{"formula": "CdGeN2", "sg": "Pna2_1", "xc": "r²SCAN+rVV10", "net spin moment [μB/atom]": 0.0}